A tungsten-for-silicon substitution (W_Si) in 4H-SiC (4H polytype, charge +1, spin 1/2, on the quasi-cubic site of Si, about Cs symmetry, nucleus: C with 3 Si at 1.89 to 1.91 Å and 1 W at 2.01 Å, 2.01 Å from the atom with the most spin) was studied in DD-PBE0 on HSE06 geometries, where its A_iso(¹³C) equals -15.0 MHz, its axial component b of the carbon-13 hyperfine tensor (A∥ = a + 2b) equals 1.77 MHz and its Voronoi spin population of the atom equals 0.029 electrons.